Task: estimate the PBEsol result for a (001) film of ScTiIr (ca. 8 Å thick, in the ordered crystal's own setting, outermost Sc sites occupied by La).
Answer: density of states within about 0.2 eV of the Fermi level 1.145 states/eV per atom, spin polarisation near the Fermi level 1.70 % and largest spin moment on one atom 0.326 μB

Task: estimate the optB88-vdW result for a neutral Rb-on-Ca antisite in RbCaCl3 (space group R3c) (40-atom cell, from the pure elements) (remark: doubtful: it includes the strain energy of another functional's geometry).
Answer: formation energy 4.82 eV

Task: estimate the BLYP result for the point defect W_Mo (site 2 of 4) in Mo₂Ru₃Co₂ (space group No. 156) (dopant: W, 25%) (remark: doubtful).
Answer: density of states within about 0.4 eV of the Fermi level 1.069 states/eV per atom, spin polarisation near the Fermi level -5.73 %, net spin moment of the cell 2.892 μB and largest spin moment on one atom 1.463 μB

Q: What does vdW-DF3-opt2 give for Ge substituting for As in Ba2Au2SnAs (space group P-6m2) (1 in 4)?
A: The density of states within about 0.4 eV of the Fermi level is 0.565 states/eV per atom.